Relaxed structures from a DFT study of a Ga vacancy near the interface of Al2O3 on As-terminated In0.5Ga0.5As(001)

They can include metastable forms and reference structures, such as a clean host or a free molecule. Learned potentials proposed many of the starting structures, and made any amorphous part.

A periodic cell (Al58As56Ga24H4In24O81), relaxed in r2SCAN:
247
Lattice="11.849 0 0 0 11.7451 0 -0.5169 -0.4714 31.2563" pbc="T T T"
As 7.934 2.069 0.231
As 4.125 4.717 0.199
As 8.131 7.78 0.25
As 0.981 0.747 0.263
As 10.646 4.843 0.437
H 5.231 5.744 0.394
As 0.667 6.511 0.537
As 3.421 9.358 0.565
As 9.624 9.729 0.647
In 5.745 8.759 1.519
In 11.812 2.746 1.581
Ga 2.667 11.465 1.627
In 5.726 2.938 1.692
Ga 8.521 0.014 1.76
Ga 2.618 5.726 1.92
Ga 9.003 5.955 1.874
In 11.701 8.632 1.915
As 4.118 1.306 3.031
As 10.077 1.396 3.124
As 7.381 4.432 3.116
As 4.182 7.212 3.176
As 7.237 10.171 3.196
As 1.421 4.118 3.311
As 1.411 10.142 3.332
As 10.131 7.302 3.527
Ga 8.685 2.843 4.588
Ga 2.853 2.727 4.689
In 5.709 5.737 4.693
Ga 2.808 8.64 4.698
In 11.589 11.63 4.681
In 5.668 11.671 4.657
In 11.72 5.652 4.785
Ga 8.639 8.762 4.775
As 1.423 1.302 6.139
As 7.326 1.372 6.095
As 4.171 4.214 6.169
As 10.022 4.238 6.167
As 1.452 7.189 6.183
As 7.28 7.237 6.171
As 4.132 10.157 6.154
As 10.033 10.19 6.207
Ga 8.672 -0.079 7.615
In 11.674 2.784 7.609
Ga 2.793 5.703 7.613
Ga 8.67 5.76 7.609
In 11.66 8.665 7.625
Ga 2.76 11.59 7.633
In 5.762 2.781 7.658
In 5.717 8.709 7.664
As 4.141 1.308 9.106
As 10.062 1.337 9.079
As 1.408 4.272 9.078
As 7.327 4.3 9.106
As 4.129 7.178 9.079
As 10.038 7.209 9.091
As 1.405 10.132 9.107
As 7.334 10.192 9.097
Ga 2.776 2.805 10.538
Ga 8.72 2.826 10.526
Ga 2.763 8.62 10.548
In 5.75 -0.127 10.615
In 11.652 -0.13 10.561
In 5.699 5.74 10.591
In 11.62 5.708 10.55
Ga 8.689 8.714 10.564
As 1.383 1.386 11.999
As 7.364 1.414 12.024
As 1.359 7.171 12.007
As 7.303 7.233 12.016
As 4.174 10.051 11.994
As 4.12 4.24 12.064
As 10.072 4.21 12.052
As 10.073 10.166 12.05
Ga 2.788 -0.157 13.308
Ga 8.656 5.713 13.407
Ga 8.755 -0.014 13.484
Ga 2.667 5.672 13.484
In -0.192 8.655 13.514
In -0.172 2.793 13.61
In 5.792 2.843 13.567
In 5.746 8.648 13.604
As 4.136 1.244 14.793
As 1.42 10.253 14.819
As 3.999 7.119 14.931
As 9.966 7.139 14.876
As 7.409 10.282 14.895
As 10.118 1.343 15.149
As 1.385 4.251 15.143
As 7.318 4.424 15.06
Ga 8.778 8.783 16.311
Ga 2.845 8.863 16.273
In 5.621 -0.199 16.383
Ga 2.78 2.525 16.411
Ga 8.693 2.931 16.473
In 11.523 5.785 16.488
In -0.1 -0.232 16.618
In 5.509 5.724 16.571
As 0.749 7.977 17.502
As 6.581 7.974 17.501
As 4.563 3.523 17.744
H 8.421 0.335 17.754
As 2.107 0.585 17.783
As 7.313 1.373 17.783
As 10.633 9.464 17.926
As 4.663 9.597 17.866
As 9.989 4.507 18.249
H 1.073 7.688 18.955
Al 3.011 3.953 19.431
O 9.626 -0.23 19.746
O 1.412 4.672 19.754
O 6.888 5.894 19.813
Al -0.169 3.771 19.879
Al 6.933 7.854 19.889
O -0.009 1.987 19.981
Al 8.641 5.71 19.97
Al 1.565 1.08 20.074
Al 7.464 1.76 20.212
O 6.957 9.631 20.173
O 4.539 0.362 20.319
O 8.783 7.488 20.39
Al 10.412 1.058 20.521
Al 8.351 10.679 20.515
O 9.136 2.337 20.556
O 2.745 2.497 20.609
O 3.829 5.161 20.555
Al 5.654 10.842 20.634
O 6.084 2.795 20.734
Al 4.481 1.968 20.785
Al 5.483 5.752 20.861
O 7.149 0.177 20.969
Al 2.143 5.839 21.035
O 5.469 7.525 21.053
O 1.132 -0.083 21.288
O 2.655 7.529 21.354
O 11.141 3.908 21.603
O 8.739 4.965 21.604
O 0.401 6.404 21.59
Al 9.856 8.252 21.648
O -0.293 8.919 21.805
O 9.138 9.872 21.878
Al 9.346 3.339 22.039
Al 4.161 8.34 21.956
O 4.762 10.05 22.016
O 10.51 0.722 22.301
Al 1.108 7.897 22.304
O 6.233 5.142 22.402
Al 0.657 10.43 22.373
O 4.374 2.671 22.512
Al 6.157 3.341 22.479
O 1.996 4.79 22.518
Al 0.192 5.017 22.649
O 7.791 2.588 22.673
Al 2.691 3.222 22.809
Al 7.923 5.9 22.914
O 9.285 7.172 22.982
O 1.988 9.433 22.959
Al 9.744 10.844 23.228
O 1.216 2.448 23.332
Al 11.421 1.809 23.375
Al 4.786 10.993 23.587
O 5.865 0.773 23.721
O 10.132 3.001 23.702
O 4.137 7.72 23.657
O 11.415 10.675 23.841
O 8.462 0.027 23.99
Al 7.46 1.475 24
O 1.259 7.375 24.011
O 3.508 0.504 24.171
O 7.08 7.051 24.214
O 6.068 3.178 24.321
O 11.425 5.245 24.341
O 8.306 4.86 24.388
O 6.15 10.047 24.38
Al 4.611 1.935 24.457
Al 2.661 8.565 24.474
O 9.061 9.444 24.515
Al 8.793 7.725 24.611
O 3.191 3.266 24.656
Al 5.391 7.19 24.768
O 3.788 9.961 24.835
Al 9.957 4.307 24.912
O 0.024 1.277 25.006
Al 7.739 10.463 24.971
Al 6.649 4.652 25.098
Al 1.513 2.304 25.266
O 5.056 5.497 25.259
Al 0.73 6.3 25.277
Al -0.159 -0.381 25.468
Al 2.998 -0.368 25.733
O 7.86 1.684 25.784
Al 3.547 4.614 25.801
O 2.283 5.769 25.952
O 9.523 7.023 25.984
Al 5.348 9.838 25.991
O 1.325 10.546 25.978
O 2.478 8.254 26.226
O 4.919 1.961 26.273
O 0.893 3.525 26.309
O 5.375 8.079 26.308
O 10.188 0.027 26.4
O 2.437 1.216 26.367
O 9.832 3.466 26.456
Al 9.486 1.673 26.579
O 7.148 10.207 26.602
O 0.251 7.195 26.748
Al 6.531 2.344 26.753
O 6.794 4.116 26.75
O 4.44 11.08 26.879
Al 1.036 9.041 27.014
O 3.541 3.866 27.443
Al 10.338 7.766 27.35
O 11.109 9.415 27.372
Al 2.201 6.853 27.495
Al 3.494 2.032 27.566
Al 1.067 3.656 28.01
Al 5.189 7.616 28.039
Al 10.628 11.026 28.02
O 3.877 6.444 28.223
Al 7.748 9.974 28.25
Al 9.686 3.68 28.309
Al 6.772 4.874 28.338
O 8.595 8.416 28.269
O 0.243 0.029 28.353
O 9.343 1.915 28.354
O 6.883 1.985 28.405
O 6.612 6.619 28.444
O 1.764 8.39 28.549
O 1.56 5.395 28.598
Al 4.732 11.188 28.649
O 1.966 2.263 28.717
O 11.328 4.073 28.753
O 8.47 4.907 28.77
O 10.37 6.735 28.834
O 4.638 9.138 28.765
O 9.031 11.108 28.753
O 4.471 1.312 28.913
Al 3.738 4.818 28.984
O 6.543 11.09 29.008
Al 8.473 6.829 29.135
O 2.909 11.075 29.138
Al 7.97 0.775 29.199
O 5.473 4.082 29.225
Al 1.536 0.584 29.354
Al -0.119 5.714 29.412
Al 2.957 9.315 29.493
Al 5.691 2.322 29.706
H 9.559 9.468 30.483

A periodic cell (Al116As112Ga47H8In48O162, charge +3), relaxed in HSE06:
493
Lattice="11.849 11.7451 0 -11.849 11.7451 0 -0.5169 -0.4714 31.2563" pbc="T T T"
As 4.166 4.764 0.198
As 0.897 12.441 0.205
As -3.849 13.815 0.229
As 7.91 13.817 0.186
As 4.128 16.443 0.171
As -3.743 19.49 0.248
As -3.755 7.806 0.265
As -7.476 10.593 0.331
H 5.21 17.501 0.346
As -1.248 4.925 0.381
H 5.273 5.783 0.418
As -1.226 16.58 0.414
As 0.658 6.543 0.468
As 0.636 18.241 0.486
As 3.424 9.331 0.607
As -2.238 9.725 0.645
As 9.565 9.705 0.595
In 5.744 8.733 1.542
In -0.049 14.48 1.537
In -6.054 8.793 1.598
Ga 2.641 11.468 1.586
As -9.16 11.743 1.642
Ga 8.411 11.746 1.647
In -6.087 14.707 1.606
In 5.721 14.687 1.657
Ga -3.297 11.768 1.767
In -0.195 20.355 1.833
Ga 2.628 5.784 1.857
Ga -2.899 6.024 1.879
In -0.14 8.648 1.879
Ga 2.577 17.434 1.85
Ga -2.849 17.687 1.882
In -0.474 3.158 2.047
As 4.109 13.069 2.982
As 4.142 18.991 3.042
As -4.474 4.428 3.08
As 9.995 13.031 3.135
As -7.655 13.098 3.115
As -1.744 13.151 3.124
As -4.472 16.156 3.12
As 4.179 7.215 3.189
As -4.543 10.179 3.239
As 7.224 10.184 3.175
As 1.503 21.893 3.152
As 1.491 4.185 3.34
As 1.403 10.153 3.308
As 1.413 15.852 3.271
As -1.69 7.322 3.512
As -1.694 19.066 3.514
In 11.676 11.617 4.63
In 5.641 11.686 4.622
Ga -3.133 14.594 4.597
Ga 8.643 14.605 4.626
In 5.721 17.54 4.616
In 5.72 5.743 4.686
Ga 2.808 8.669 4.695
In -6.106 11.636 4.711
In -0.239 11.643 4.682
Ga 2.866 14.488 4.672
Ga 2.874 20.403 4.664
In -0.117 5.716 4.822
Ga -3.156 8.78 4.811
Ga 8.649 8.786 4.759
Ga -8.997 14.482 4.766
In -0.107 17.4 4.757
As -1.814 4.254 6.15
As -4.566 7.248 6.143
As 7.294 7.249 6.148
As 4.139 10.182 6.143
As -10.43 13.038 6.147
As -4.498 13.141 6.109
As 1.441 13.063 6.125
As 7.3 13.111 6.079
As 4.19 16.021 6.104
As 1.467 18.968 6.125
As 4.197 4.237 6.181
As 1.471 7.222 6.205
As -7.706 10.171 6.151
As -1.775 10.218 6.229
As 10.084 10.21 6.155
As -1.802 16.011 6.155
In -0.182 2.797 7.612
Ga 2.803 5.723 7.638
Ga -3.183 5.771 7.614
In 5.729 8.725 7.64
Ga 2.775 11.616 7.644
Ga -3.154 11.68 7.642
Ga 8.699 11.682 7.596
In -0.155 14.546 7.597
In 5.756 14.573 7.628
Ga -3.161 17.524 7.612
Ga 2.81 17.482 7.596
In -0.169 20.423 7.607
In -6.115 8.709 7.662
In -0.17 8.692 7.654
Ga -9.076 11.592 7.668
In -6.067 14.539 7.674
As -4.52 4.304 9.097
As 1.409 4.273 9.072
As -1.802 7.223 9.084
As 4.154 7.206 9.074
As -10.442 10.129 9.11
As -4.509 10.194 9.093
As 1.426 10.153 9.118
As 7.355 10.197 9.064
As -7.69 13.069 9.11
As -1.76 13.112 9.08
As 4.163 13.092 9.089
As 10.07 13.097 9.074
As 1.422 16.04 9.054
As -4.507 16.063 9.105
As 4.143 18.943 9.072
As -1.787 18.979 9.078
Ga -3.126 2.834 10.54
In -0.222 5.72 10.548
Ga -3.112 14.588 10.54
Ga 2.79 14.579 10.543
In -0.209 17.471 10.54
In -0.192 -0.119 10.559
Ga 2.782 2.819 10.555
In 5.714 5.76 10.588
Ga 2.786 8.641 10.564
Ga -3.15 8.722 10.577
Ga 8.706 8.732 10.567
In -6.086 11.622 10.616
In -0.182 11.635 10.566
In 5.774 11.637 10.584
In 5.707 17.496 10.585
Ga 2.777 20.373 10.566
As 1.383 1.391 11.997
As -4.542 7.235 12.012
As 1.372 7.178 12.001
As -7.661 10.068 11.999
As 4.206 10.083 11.987
As -1.762 10.183 12.048
As 1.397 13.149 11.996
As -4.477 13.162 12.018
As 7.37 13.156 12.024
As -1.754 15.985 12.049
As 1.369 18.922 12.013
As -4.537 18.995 12.009
As -1.763 4.227 12.051
As 4.136 4.266 12.06
As 10.085 10.184 12.052
As 4.136 16.009 12.066
Ga -9.055 11.602 13.317
Ga 2.812 11.612 13.316
Ga -3.189 5.72 13.42
Ga -3.184 17.479 13.413
Ga 2.682 5.69 13.501
In -0.179 8.665 13.504
Ga -3.087 11.74 13.495
Ga 8.765 11.74 13.504
Ga 2.68 17.43 13.508
In -0.18 20.415 13.511
In -0.164 2.804 13.609
In -6.094 8.65 13.596
In 5.761 8.667 13.599
In -6.049 14.597 13.552
In -0.156 14.558 13.604
In 5.8 14.594 13.558
As -10.417 10.256 14.827
As 1.438 10.256 14.81
As -7.703 13.01 14.791
As 4.158 13.01 14.809
As -1.864 7.154 14.87
As 4.019 7.15 14.939
As -4.444 10.275 14.89
As 7.411 10.281 14.907
As -1.868 18.909 14.874
As 4.02 18.886 14.944
As -4.536 16.178 15.048
As 1.395 4.258 15.141
As -4.533 4.42 15.06
As -1.708 13.102 15.137
As -1.707 1.351 15.152
As 1.395 16.001 15.151
Ga -3.06 8.789 16.303
Ga 8.792 8.793 16.324
Ga -8.997 8.872 16.297
Ga 2.851 8.883 16.298
In -6.234 11.543 16.362
In 5.642 11.564 16.393
Ga -9.059 14.285 16.416
Ga 2.792 14.282 16.43
Ga -3.137 2.941 16.477
In -0.313 5.801 16.485
Ga -3.139 14.697 16.456
In -0.315 17.552 16.48
In 5.519 5.737 16.57
In -11.925 11.523 16.618
In -0.075 11.524 16.593
In 5.52 17.474 16.573
As -5.265 7.981 17.509
As 0.738 8.004 17.499
As 6.582 7.983 17.517
As 0.748 19.742 17.498
H -3.428 12.085 17.712
As -4.538 13.121 17.731
H 8.449 12.089 17.759
As -9.706 12.328 17.784
As 2.132 12.319 17.779
As 7.339 13.123 17.786
As -7.263 15.262 17.754
As 4.584 15.268 17.771
As -1.207 9.49 17.901
As -7.153 9.602 17.875
As 4.697 9.609 17.877
As -1.195 21.224 17.926
As -1.835 4.501 18.243
As -1.855 16.278 18.245
H 1.07 19.441 18.946
H 1.052 7.713 18.951
Al 3.018 3.949 19.429
Al 3.013 15.697 19.446
O -2.262 11.529 19.741
O 1.416 4.635 19.77
O -4.95 5.89 19.818
O 9.611 11.467 19.766
O 1.419 16.424 19.761
O -4.971 17.638 19.837
Al -0.164 3.721 19.879
Al -4.923 7.831 19.902
Al 6.91 7.836 19.912
O -0.014 13.747 19.925
Al -0.162 15.536 19.87
O -0.003 1.931 19.972
Al -3.19 5.708 19.953
Al -3.217 17.452 19.976
Al -10.274 12.785 20.078
Al 1.546 12.804 20.061
Al -4.411 13.49 20.148
O -4.921 9.604 20.197
O 6.935 9.604 20.199
Al 7.475 13.479 20.221
O -7.353 12.085 20.325
O 4.505 12.101 20.337
O -3.078 7.485 20.417
Al -1.476 12.87 20.408
O -3.076 19.221 20.405
Al -1.429 1.003 20.527
Al -3.54 10.667 20.472
Al 8.323 10.654 20.533
O -2.761 14.125 20.488
O -2.692 2.28 20.572
O 3.832 5.151 20.553
Al -6.241 10.811 20.618
Al 5.613 10.815 20.6
O 3.828 16.898 20.58
O -9.097 14.246 20.697
O 2.734 14.245 20.665
O -5.763 14.528 20.725
O 6.099 14.52 20.741
Al -7.348 13.692 20.767
Al 4.493 13.711 20.778
Al -6.36 5.73 20.855
Al 5.477 5.735 20.884
O -4.738 11.913 20.918
Al 2.148 5.82 21.05
O 7.117 11.898 20.951
O -6.384 7.497 21.079
O 5.447 7.501 21.094
Al 2.138 17.578 21.053
O 1.034 11.624 21.236
O -10.693 11.642 21.313
O 2.622 7.511 21.384
O 2.647 19.264 21.387
O -0.673 3.821 21.616
O -3.058 4.903 21.552
O 0.416 6.319 21.636
O -0.694 15.608 21.613
O -3.118 16.696 21.612
O 0.39 18.142 21.601
Al -2.08 8.253 21.726
Al -2.005 19.985 21.653
O -0.352 8.83 21.831
O -0.301 20.649 21.807
O -2.737 9.916 21.877
O 9.12 9.852 21.894
Al -2.467 3.282 22.05
Al -7.689 8.311 21.982
Al 4.126 8.321 21.986
O -7.125 10.035 22.031
O 4.724 10.036 22.003
Al -2.537 15.061 22.018
O -1.41 12.62 22.216
O -1.295 0.656 22.312
Al 0.616 10.357 22.302
Al 1.095 19.63 22.324
O -5.583 5.114 22.382
Al 1.061 7.822 22.359
Al -11.211 10.409 22.372
O -5.615 16.841 22.416
O 2.073 4.758 22.524
O -7.433 14.339 22.535
O 4.397 14.42 22.515
Al -5.669 15.041 22.477
Al 6.177 15.059 22.489
O 1.976 16.522 22.52
Al 2.714 3.149 22.648
Al 0.265 4.899 22.657
O -4.058 14.244 22.673
O 7.809 14.306 22.669
Al 2.693 14.948 22.727
Al 0.179 16.76 22.655
Al -3.895 5.766 22.86
Al -3.936 17.644 22.913
O -2.739 7.145 23.005
O -9.889 9.422 22.997
O 1.91 9.394 22.975
Al -2.088 11.102 22.994
O -2.564 18.905 22.989
Al 9.732 10.813 23.241
O 1.245 2.478 23.296
Al -0.439 13.666 23.289
O 1.232 14.165 23.284
Al -0.365 1.767 23.355
Al -7.083 10.935 23.624
Al 4.783 11.005 23.551
O -1.677 2.913 23.723
O -7.731 7.707 23.694
O 4.073 7.72 23.692
O -0.515 10.74 23.705
O 5.882 12.54 23.742
O -1.752 14.794 23.678
O -6.011 12.436 23.784
O -0.452 22.349 23.861
O -3.39 11.674 23.992
O 8.466 11.759 24.011
Al -4.402 13.143 24.016
Al 7.484 13.219 24.007
O 1.244 19.111 24.034
O 1.203 7.343 24.08
O 3.532 12.266 24.109
O 7.062 7.076 24.176
O -3.472 4.764 24.31
O -0.351 5.135 24.33
O -8.398 12.269 24.322
O -5.745 14.854 24.332
O 6.088 14.975 24.337
O -5.715 9.937 24.359
O 6.111 10.047 24.356
Al 4.613 13.719 24.426
O -3.559 16.621 24.397
O -0.44 16.994 24.353
O -4.854 6.725 24.48
Al -9.212 8.543 24.494
Al 2.559 8.584 24.521
O 9.03 9.44 24.526
Al -7.225 13.656 24.466
O 3.149 15.003 24.621
Al -3.083 19.468 24.602
Al 5.372 7.176 24.735
Al -3.114 7.503 24.731
O -2.862 9.186 24.719
O -8.622 14.945 24.695
O 3.747 9.963 24.813
O 0.222 1.181 24.941
Al -1.853 4.277 24.899
Al -6.563 7.125 24.863
O -8.082 9.943 24.87
Al -4.096 10.31 24.924
Al 7.693 10.45 24.947
O -0.071 13.092 24.928
Al -1.912 16.059 24.909
Al -5.197 4.803 25.045
Al -5.195 16.353 25.086
Al 1.632 2.267 25.216
O 5.094 5.47 25.217
Al 1.488 14.064 25.199
Al 0.78 6.16 25.305
Al -0.175 11.406 25.308
O 4.929 17.193 25.315
Al 0.69 18.057 25.3
Al -11.988 11.322 25.434
Al 2.996 11.422 25.635
Al 3.587 4.614 25.772
O 1.314 10.681 25.848
Al -8.811 11.313 25.835
O -3.936 13.375 25.777
O 7.865 13.439 25.782
Al 3.45 16.311 25.809
O 2.413 5.848 25.924
O -2.234 6.724 25.985
Al -6.455 9.811 26.002
Al 5.292 9.831 25.955
O 2.224 17.51 25.991
O -2.358 18.8 25.994
O -10.549 10.559 26.125
O 1.018 3.481 26.286
O 5.316 8.071 26.276
O 2.238 8.402 26.287
O 2.417 12.979 26.288
O -6.895 13.678 26.294
O 4.883 13.764 26.255
O 0.883 15.254 26.285
O 2.446 19.993 26.263
O -6.507 8.066 26.362
O -1.521 11.757 26.447
O 10.297 11.857 26.423
O -2.025 15.194 26.443
O -1.966 3.447 26.451
Al -2.384 1.697 26.588
O -4.718 10.245 26.574
O 7.099 10.187 26.579
Al -2.302 13.386 26.566
O -5.026 4.194 26.697
O -9.433 12.835 26.668
Al -5.261 14.054 26.736
Al 6.512 14.182 26.658
O -5.048 15.824 26.739
O 4.398 11.09 26.847
O 0.207 18.98 26.765
O 0.286 6.697 26.934
O -7.333 11.048 26.897
Al 0.997 20.733 27.061
Al -1.311 7.52 27.243
O -0.713 9.207 27.224
Al 1.123 9.512 27.29
O 3.626 3.91 27.418
Al -1.567 19.543 27.364
O -0.758 21.188 27.437
Al 2.151 6.961 27.455
Al 3.448 13.738 27.526
O 3.404 15.571 27.486
Al 2.189 18.569 27.525
Al -8.2 13.869 27.582
Al -1.204 10.789 27.937
Al 1.104 3.692 27.986
Al 5.201 7.607 28.006
Al 10.605 11.061 28.035
Al 1.072 15.363 27.987
Al -6.672 7.597 28.082
O 3.846 6.518 28.226
Al -4.11 9.976 28.207
Al 7.71 9.985 28.22
Al -2.146 3.716 28.279
Al -5.066 4.868 28.313
O -3.39 8.412 28.284
O 0.483 11.073 28.335
O -2.468 13.629 28.339
O 6.85 13.764 28.321
Al -2.181 15.407 28.286
Al -5.103 16.581 28.328
O 3.853 18.175 28.258
O -3.29 20.172 28.281
O -2.53 1.953 28.359
O 6.608 6.59 28.408
O -4.932 13.718 28.4
O -5.272 6.591 28.493
Al -10.174 12.358 28.461
O 1.775 8.42 28.625
Al 4.738 11.186 28.607
O 1.835 13.838 28.644
O 1.51 17.133 28.595
O 1.748 20.108 28.62
O 2.008 2.341 28.726
O -0.494 4.136 28.688
O 1.706 5.312 28.676
O -2.766 11.067 28.696
O 8.988 11.138 28.692
Al -7.072 11.178 28.677
O -11.755 11.84 28.701
O -0.535 15.788 28.726
O -3.374 4.918 28.765
O -7.229 9.117 28.81
O 4.704 9.134 28.755
O -9.032 11.056 28.843
O -3.402 16.623 28.76
O -1.527 18.47 28.817
O -1.505 6.766 28.863
O -7.356 13.039 28.945
O 4.429 13.052 28.88
Al 3.632 4.893 28.963
O -5.26 11.102 29.002
O 6.532 11.131 28.975
Al 3.75 16.54 28.975
Al -3.397 6.855 29.105
Al 7.931 12.557 29.121
Al -3.416 18.549 29.101
O 2.979 11.01 29.175
Al -3.833 12.492 29.168
O -6.392 15.806 29.234
O 5.46 15.815 29.173
Al -0.052 5.782 29.288
Al 1.541 12.158 29.327
Al -8.915 9.377 29.449
Al -0.163 17.436 29.36
Al 3.054 9.25 29.549
Al 5.666 14.057 29.622
Al -6.115 14.063 29.702
H 9.479 9.435 30.422
H -2.367 9.472 30.465
